First-principles data

| Crystal | Space group | Functional | Remark | Formation energy [eV per atom] | experiment |
|---|---|---|---|---|---|
| Ge1 Ir2 Pt2 Si3 | Pm | DFT (PBEsol) | - | -0.66 | - |
| Se5 Te3 W4 | P3m1 | DFT-LDA | doubtful: it includes the strain energy of another functional's geometry | -0.39 | - |
| akimotoite (MgSiO₃) | R-3 | DFT-LDA | doubtful: it includes the strain energy of another functional's geometry | -3.01 | formation enthalpy = -3.128 eV/atom (akimotoite, 298 K) |
| Ba3 Ge1 Te4 | Pm-3m | MACE-MPA-0 (machine-learned potential) | - | -1.24 | - |